{"formula": "GeAt4O12", "sg": "P-1", "case": "At on Ge's site, in equilibrium with the phases into which the crystal would decompose", "xc": "r2SCAN with HSE06 band edges", "remark": "further charges may be stable", "defect formation enthalpy with the Fermi energy at midgap [eV]": 0.47}
{"formula": "Bi₂MgO₄", "sg": "No. 12", "case": "fluorine atom occupying an oxygen lattice site (F_{O}), site 4i at 0.38 0 0.55, in the growth that favours it most", "xc": "r2SCAN with HSE06 band edges", "defect formation enthalpy with the Fermi energy at midgap [eV]": -0.16}
{"formula": "tetragonal scheelite BiVO4", "sg": "I41/a", "case": "interstitial V, in the growth that favours it most", "xc": "r2SCAN with HSE06 band edges", "remark": "further charges may be stable", "defect formation enthalpy with the Fermi energy at midgap [eV]": 0.06}
{"formula": "BaPr2Sc2O7", "sg": "P42/mnm", "case": "La on Ba's site, in the growth that favours it most", "xc": "r2SCAN with HSE06 band edges", "remark": "further charges may be stable", "defect formation enthalpy with the Fermi energy at midgap [eV]": -1.09}
{"formula": "LaOSbZn", "sg": "No. 129", "case": "holmium atom occupying a lanthanum lattice site (Ho_{La}), in the growth that favours it most", "xc": "r2SCAN with HSE06 band edges", "defect formation enthalpy with the Fermi energy at midgap [eV]": 0.25}
{"formula": "tetragonal dibarium magnesium disilicate", "case": "magnesium on the barium site (Mg_{Ba}), in the growth that favours it most", "xc": "r2SCAN with HSE06 band edges", "defect formation enthalpy with the Fermi energy at midgap [eV]": 1.82}
{"formula": "La3CuO2S3", "sg": "Pnma", "case": "S on O's site, site 4c at 0.23 0.25 0.99, in the growth that favours it most", "xc": "r2SCAN with HSE06 band edges", "defect formation enthalpy with the Fermi energy at midgap [eV]": 1.35}
{"formula": "O₁₁Se₂V₂", "sg": "No. 15", "case": "niobium atom occupying a vanadium lattice site (Nb_{V}), in equilibrium with the phases into which the crystal would decompose", "xc": "r2SCAN with HSE06 band edges", "defect formation enthalpy with the Fermi energy at midgap [eV]": 0.30}
{"formula": "Ba₃O₉W₂", "sg": "No. 167", "case": "missing oxygen atom (V_{O}), site 18e at 0.85 0 0.25, in the growth that favours it most", "xc": "r2SCAN with HSE06 band edges", "remark": "further charges may be stable", "defect formation enthalpy with the Fermi energy at midgap [eV]": -0.23}
{"formula": "SnGe7Te8", "sg": "R3m", "case": "Ga on Ge's site, site 9b at 0.17 0.83 0.33, in the growth that favours it most", "xc": "r2SCAN+rVV10 with HSE06 band edges", "defect formation enthalpy with the Fermi energy at midgap [eV]": 0.22}
{"formula": "Ag₂O₉Ti₄", "sg": "No. 12", "case": "aluminum atom occupying a titanium lattice site (Al_{Ti}), site 4i at 0.3 0 0.61, in equilibrium with the phases into which the crystal would decompose", "xc": "r2SCAN with HSE06 band edges", "remark": "further charges may be stable", "defect formation enthalpy with the Fermi energy at midgap [eV]": -0.33}
{"formula": "majindeite (Mg₂Mo₃O₈)", "case": "rhenium atom occupying a molybdenum lattice site (Re_{Mo}), in the growth that favours it most", "xc": "r2SCAN with HSE06 band edges", "remark": "further charges may be stable", "defect formation enthalpy with the Fermi energy at midgap [eV]": -0.06}
{"formula": "baddeleyite titanium(IV) oxide", "case": "fluorine atom occupying an oxygen lattice site (F_{O}), site 4e at 0.44 0.18 0.65, in the growth that favours it most", "xc": "r2SCAN with HSE06 band edges", "remark": "further charges may be stable", "defect formation enthalpy with the Fermi energy at midgap [eV]": -0.84}
{"formula": "zinc tantalate", "sg": "No. 136", "case": "aluminum atom occupying a zinc lattice site (Al_{Zn}), in the growth that favours it most", "xc": "r2SCAN with HSE06 band edges", "defect formation enthalpy with the Fermi energy at midgap [eV]": -0.75}
{"formula": "B₄Ba₂O₁₁Sc₂", "sg": "No. 15", "case": "gadolinium atom occupying a scandium lattice site (Gd_{Sc}), site 4a at 0 0 0, in the growth that favours it most", "xc": "r2SCAN with HSE06 band edges", "defect formation enthalpy with the Fermi energy at midgap [eV]": 0.56}
{"formula": "Mg2SnGeN4", "sg": "Pmn21", "case": "Sb on Ge's site, in equilibrium with the phases into which the crystal would decompose", "xc": "r2SCAN with HSE06 band edges", "defect formation enthalpy with the Fermi energy at midgap [eV]": 0.22}
{"formula": "BaGeO3", "sg": "P212121", "case": "Cl on O's site, site 4a at 0.24 0.62 0.68, in the growth that favours it most", "xc": "r2SCAN with HSE06 band edges", "defect formation enthalpy with the Fermi energy at midgap [eV]": 1.07}
{"formula": "Al₃InP₄", "sg": "No. 215", "case": "nickel atom occupying an indium lattice site (Ni_{In}), in the growth that favours it most", "xc": "r2SCAN with HSE06 band edges", "defect formation enthalpy with the Fermi energy at midgap [eV]": 1.85}
{"formula": "BaNaO₉P₃", "sg": "No. 19", "case": "barium on the sodium site (Ba_{Na}), in the growth that favours it most", "xc": "r2SCAN with HSE06 band edges", "defect formation enthalpy with the Fermi energy at midgap [eV]": 0.79}
{"formula": "lutetium orthoniobate", "sg": "No. 13", "case": "missing oxygen atom (V_{O}), site 4g at 0.26 0.44 0.98, in the growth that favours it most", "xc": "r2SCAN with HSE06 band edges", "remark": "further charges may be stable", "defect formation enthalpy with the Fermi energy at midgap [eV]": -0.78}
{"formula": "GaAl7O12", "sg": "R-3", "case": "Si on Al's site, site 6c at 0 0 0.35, in the growth that favours it most", "xc": "r2SCAN with HSE06 band edges", "remark": "further charges may be stable", "defect formation enthalpy with the Fermi energy at midgap [eV]": 0.82}
{"formula": "orthorhombic-I zirconium(IV) oxide", "case": "niobium atom occupying a zirconium lattice site (Nb_{Zr}), in the growth that favours it most", "xc": "r2SCAN with HSE06 band edges", "defect formation enthalpy with the Fermi energy at midgap [eV]": -0.83}
{"formula": "AgBaO₉P₃", "sg": "No. 19", "case": "lanthanum atom occupying a barium lattice site (La_{Ba}), in the growth that favours it most", "xc": "r2SCAN with HSE06 band edges", "remark": "further charges may be stable", "defect formation enthalpy with the Fermi energy at midgap [eV]": 1.88}
{"formula": "Hf₃O₈Ti", "sg": "No. 2", "case": "aluminum atom occupying a titanium lattice site (Al_{Ti}), in the growth that favours it most", "xc": "r2SCAN with HSE06 band edges", "defect formation enthalpy with the Fermi energy at midgap [eV]": 0.87}
{"formula": "Rb5LiO2Te", "sg": "P4/mmm", "case": "Te on O's site, in the growth that favours it most", "xc": "r2SCAN+rVV10 with HSE06 band edges", "defect formation enthalpy with the Fermi energy at midgap [eV]": 2.17}
{"formula": "hexagonal rubidium magnesium trifluoride", "sg": "No. 194", "case": "holmium atom occupying a magnesium lattice site (Ho_{Mg}), site 2a at 0 0 0, in the growth that favours it most", "xc": "r2SCAN with HSE06 band edges", "defect formation enthalpy with the Fermi energy at midgap [eV]": -1.43}
{"formula": "Ca5Ge3O11", "sg": "P-1", "case": "Sb on Ge's site, site 2i at 0.21 0.21 0.02, in the growth that favours it most", "xc": "r2SCAN with HSE06 band edges", "defect formation enthalpy with the Fermi energy at midgap [eV]": 0.79}
{"formula": "Ba₃NaO₆Ta", "sg": "No. 167", "case": "sodium on the barium site (Na_{Ba}), in the growth that favours it most", "xc": "r2SCAN with HSE06 band edges", "defect formation enthalpy with the Fermi energy at midgap [eV]": 0.09}
{"formula": "orthorhombic perovskite strontium hafnium oxide", "sg": "No. 62", "case": "niobium atom occupying a hafnium lattice site (Nb_{Hf}), in the growth that favours it most", "xc": "r2SCAN with HSE06 band edges", "remark": "further charges may be stable", "defect formation enthalpy with the Fermi energy at midgap [eV]": -1.05}
{"formula": "tetragonal yttrium oxide fluoride", "case": "oxygen on the fluorine site (O_{F}), in the growth that favours it most", "xc": "r2SCAN with HSE06 band edges", "defect formation enthalpy with the Fermi energy at midgap [eV]": -0.85}
{"formula": "Ga₇InO₁₂", "sg": "No. 2", "case": "gallium interstitial (Gaᵢ), in the growth that favours it most", "xc": "r2SCAN with HSE06 band edges", "remark": "further charges may be stable", "defect formation enthalpy with the Fermi energy at midgap [eV]": 0.06}
{"formula": "orthorhombic BIBO", "case": "lead atom occupying a bismuth lattice site (Pb_{Bi}), in the growth that favours it most", "xc": "r2SCAN with HSE06 band edges", "defect formation enthalpy with the Fermi energy at midgap [eV]": -0.09}